* LiInAs (space group P-3m1): r2SCAN+SOC VB spin splitting 0.00 meV, spin-splitting coefficient αVB 0.00 eV Å, conduction-band spin splitting 0.00 meV, conduction band spin splitting parameter αc 0.00 eV Å
* CsSb4O6I (space group P6/mmm, No. 191): r2SCAN+SOC VB spin splitting 0.00 meV, spin-splitting coefficient αVB 0.00 eV Å, conduction-band spin splitting 0.00 meV, conduction band spin splitting parameter αc 0.00 eV Å
* RbPbBr2Cl (space group I4/mcm): r2SCAN+SOC VB spin splitting 0.00 meV, spin-splitting coefficient αVB 0.00 eV Å, conduction-band spin splitting 0.00 meV, conduction band spin splitting parameter αc 0.00 eV Å
* C14H30N8O4Pt (space group P-1): r2SCAN+SOC VB spin splitting 0.00 meV, spin-splitting coefficient αVB 0.00 eV Å, conduction-band spin splitting 0.00 meV, conduction band spin splitting parameter αc 0.00 eV Å
* C2H6ClN5 (space group P212121): r2SCAN+SOC VB spin splitting 0.00 meV, conduction-band spin splitting 0.00 meV
* InGaSnF6 (space group P3m1, No. 156): r2SCAN+SOC VB spin splitting 2 meV, conduction-band spin splitting 120 meV
* Sr2PtCl8 (space group C2/m, No. 12): r2SCAN+SOC VB spin splitting 0.00 meV, spin-splitting coefficient αVB 0.00 eV Å, conduction-band spin splitting 0.00 meV, conduction band spin splitting parameter αc 0.00 eV Å
* Rb2Pb3Br8 (space group C2/m): r2SCAN+SOC VB spin splitting 0.00 meV, spin-splitting coefficient αVB 0.00 eV Å, conduction-band spin splitting 0.00 meV, conduction band spin splitting parameter αc 0.00 eV Å
* CdSe (cadmium selenide) (space group P6_3mc, No. 186): r2SCAN+SOC VB spin splitting 0.00 meV, conduction-band spin splitting 0.00 meV
* AgCoPtO4 (space group Imma, No. 74): r2SCAN+SOC VB spin splitting 0.00 meV, spin-splitting coefficient αVB 0.00 eV Å, conduction-band spin splitting 0.00 meV, conduction band spin splitting parameter αc 0.00 eV Å
* C13H15N2O5PS (space group P-1): r2SCAN+SOC VB spin splitting 0.00 meV, spin-splitting coefficient αVB 0.00 eV Å, conduction-band spin splitting 0.00 meV, conduction band spin splitting parameter αc 0.00 eV Å
* Ca3BiAs (space group Pmmn): r2SCAN+SOC VB spin splitting 0.00 meV, spin-splitting coefficient αVB 0.00 eV Å, conduction-band spin splitting 0.00 meV, conduction band spin splitting parameter αc 0.00 eV Å
* BaZrF6 (barium hexafluorozirconate) (space group R-3, No. 148): r2SCAN+SOC VB spin splitting 0.00 meV, spin-splitting coefficient αVB 0.00 eV Å, conduction-band spin splitting 0.00 meV, conduction band spin splitting parameter αc 0.00 eV Å
* CsGeF5 (space group Imma, No. 74): r2SCAN+SOC VB spin splitting 0.00 meV, spin-splitting coefficient αVB 0.00 eV Å, conduction-band spin splitting 0.00 meV, conduction band spin splitting parameter αc 0.00 eV Å
* C24H28B2N16O2Sr (space group P-1, No. 2): r2SCAN+SOC VB spin splitting 0.00 meV, spin-splitting coefficient αVB 0.00 eV Å, conduction-band spin splitting 0.00 meV, conduction band spin splitting parameter αc 0.00 eV Å
* Ba2AuScO6 (space group R-3m, No. 166): r2SCAN+SOC VB spin splitting 0.00 meV, spin-splitting coefficient αVB 0.00 eV Å, conduction-band spin splitting 0.00 meV, conduction band spin splitting parameter αc 0.00 eV Å
* CdMoTeO6 (cadmium telluromolybdate) (space group P-42_1m, No. 113): r2SCAN+SOC VB spin splitting 20 meV, conduction-band spin splitting 31 meV, conduction band spin splitting parameter αc 0.41 eV Å
* Tl2BaNb2O7 (space group C2/m, No. 12): r2SCAN+SOC VB spin splitting 0.00 meV, spin-splitting coefficient αVB 0.00 eV Å, conduction-band spin splitting 0.00 meV, conduction band spin splitting parameter αc 0.00 eV Å
* LiInCl4 (space group C2/m): r2SCAN+SOC VB spin splitting 0.00 meV, spin-splitting coefficient αVB 0.00 eV Å, conduction-band spin splitting 0.00 meV, conduction band spin splitting parameter αc 0.00 eV Å
* C16H14Cu2I2N4S2 (space group P2_1/c, No. 14): r2SCAN+SOC VB spin splitting 0.00 meV, spin-splitting coefficient αVB 0.00 eV Å, conduction-band spin splitting 0.00 meV, conduction band spin splitting parameter αc 0.00 eV Å
* BiAlTeO6 (space group P-31c): r2SCAN+SOC VB spin splitting 0.00 meV, spin-splitting coefficient αVB 0.00 eV Å, conduction-band spin splitting 0.00 meV, conduction band spin splitting parameter αc 0.00 eV Å
* NaBaAgGeS4 (space group I-4, No. 82): r2SCAN+SOC VB spin splitting 0.00 meV, conduction-band spin splitting 0.00 meV
* Na3ScBr6 (space group P-31c, No. 163): r2SCAN+SOC VB spin splitting 0.00 meV, spin-splitting coefficient αVB 0.00 eV Å, conduction-band spin splitting 0.00 meV, conduction band spin splitting parameter αc 0.00 eV Å
* C3H8MgN2O6 (space group P2_12_12_1, No. 19): r2SCAN+SOC VB spin splitting 0.00 meV, conduction-band spin splitting 0.00 meV